Calculated properties

Compound	Symmetry	System	Method	Calculated band gap [eV]
Na₂LaScSeS₃	Pm, #6	under biaxial strain of -1% in the (010) plane	r2SCAN+rVV10	2.18
Hf₂MoCu	Fm3̄m, #225	constrained to the Hf₂MoPd lattice	sX-LDA	0.00
ScPdAg	Cmcm	+4.5% shear strain between [010] and [100]	HSE12s	0.00
YAlP₂	P3m1, #156	-	LDA	1.23
ordered Zr₂CTe₀.₅Se₀.₅	P6̄m2, #187	-	HSE06	0.00
Na₂AsF₅	I4mm, #107	-	r²SCAN	5.69
PtAu2	P-3m1	-	HSE06	0.00
SrCaMgAsSb	Cmc2₁, #36	-	LDA	0.98
ordered In₀.₂₅Al₀.₇₅P₀.₅Sb₀.₅	P4̄m2, #115	-	LDA	1.04
In₇NAs₆	R3m, #160	-	HSE06	0.00
Au₂ZnSiSe₄	I4̄, #82	-	PBEsol+D3(BJ)	0.00
TaMoCo2	Pmmm	-	HSE06	0.00
YSeI	Pmmn, #59	-	sX-LDA	2.65
wolframite-type ScTaO₄	-	uniaxially strained by -1% along [010]	GW (G₀W₀@HSE06)	6.49
Ti₂W₂N₃	I4/mmm, #139	-	r2SCAN+SOC	0.00
NiNbTe	P3m1	-	HSE06	0.00